First-principles data

1. clean GaN(0001)-2×2 with Ga adatoms, band of the bend of OH bonded to Ga (one mode per cell) at the reacting site after the step H2O(g) → OH* + H* (at an adatom and the nearest rest atom (bare Ga and bare Ga)), 1.0 nm² cell: GGA-PBEsol (remark: not checked against measurements; the product may have lower forms) IR intensity per cell with the field normal to the surface 24 km/mol
2. hexagonal LaPd₂Al₃ (space group P6/mmm), after r2SCAN structural relaxation: HSE06 + Boltzmann transport with a constant relaxation time (remark: the same calculation in r2SCAN missed its lab check on Hall coefficients for a constant mean free path) ordinary Hall coefficient R_0 at 295 K in a weak field parallel to a (negative for electron-like carriers) 0.546 ×10⁻¹⁰ m³/C, low-field ordinary Hall coefficient R_H at 295 K for B ∥ c 1.64 ×10⁻¹⁰ m³/C, 295 K ordinary Hall coeff. (low field, avg. over directions, − for electrons, + for holes) 0.909 ×10⁻¹⁰ m³/C
3. amorphous InGaZnO4, O atom (bonded to 1 In, 1 Ga and 2 Zn; 2.58 Å from the defect) at an O vacancy holding one H (charge -1; as H on metal; the missing O was bonded to 1 In, 1 Ga and 2 Zn; nearest metals Ga at 2.0 Å, In at 2.1 Å, Zn at 2.3 Å, Zn at 2.4 Å and In at 3.6 Å): r²SCAN (remark: such values missed their lab check; a learned potential made the glass; it may ionize in a larger cell; metals trap two of the electrons, and in HSE06 such forms are almost never as stable as charge +1) ¹⁷O quadrupole coupling C_Q (eQV_zz/h) 2.80 MHz, EFG asymmetry parameter η 0.19
4. V_N near the Si₂N₂O/Si(001) interface, 0.2 Å into the Si from interface 1, total charge +2, reaction: H in the N vacancy → the vacancy + H on a nearby anion: r²SCAN + transition-state theory with a kT/h prefactor (remark: one path at one site in one model; not checked against measurements) log10 of the forward rate constant (s⁻¹) from the ZPE-corrected barrier at 125 °C -13.3, log10 of the forward rate constant (s⁻¹) from the ZPE-corrected barrier at 400 °C -2.4, base-10 logarithm of the reverse rate constant (s⁻¹) including zero-point energy at 125 °C -6.2, base-10 logarithm of the reverse rate constant (s⁻¹) including zero-point energy at 400 °C 1.8